Formula; Space group; Functional; Result
RbTaP2O8; C2/m; DD-RSH-CAM; calculated band gap 7.30 eV
Pd₂PtCd₂O₈; C2/m, No. 12; MACE-MPA-0 (machine-learned potential); compression modulus 98 GPa